First-principles data

Calculations on TiF3 (Pm-3m) with optB88-vdW//rev-vdW-DF2 (remark: open d shells are described poorly without a U; only collinear orders in a small cell were searched) yield a total magnetic moment per formula unit of 1 μB and a maximum local moment m<sub>max</sub> of 0.92 μB.
Calculations on W<sub>17</sub>O<sub>47</sub> (P2/m, #10) with optB88-vdW//rev-vdW-DF2 (remark: open d shells are described poorly without a U; only collinear orders in a small cell were searched) yield a total magnetic moment per formula unit of 0.94 μB and a maximum local moment m<sub>max</sub> of 0.25 μB.
Calculations on B13N2 (R-3m) with RPBE//rev-vdW-DF2 (remark: has imaginary modes; only collinear orders in a small cell were searched) yield a total magnetic moment per formula unit of 0.99 μB and a maximum local moment m<sub>max</sub> of 0.41 μB.
Calculations on VCl2 (C2/m) with rev-vdW-DF2 (remark: open d shells are described poorly without a U; only collinear orders in a small cell were searched) yield a total magnetic moment per formula unit of 0.00 μB and a maximum local moment m<sub>max</sub> of 2.50 μB.
With r2SCAN+rVV10//rev-vdW-DF2, we obtain for PtF<sub>5</sub> (platinum pentafluoride) (P2<sub>1</sub>/c, #14) (remark: open d shells are described poorly without a U; only collinear orders in a small cell were searched) a total magnetic moment per formula unit of 1 μB and a maximum local moment m<sub>max</sub> of 0.45 μB.
With RPBE//rev-vdW-DF2, we obtain for Sc<sub>2</sub>C (discandium carbide) (P-3m1, #164) (remark: only collinear orders in a small cell were searched) a total magnetic moment per formula unit of 0.26 μB and a maximum local moment m<sub>max</sub> of 0.13 μB.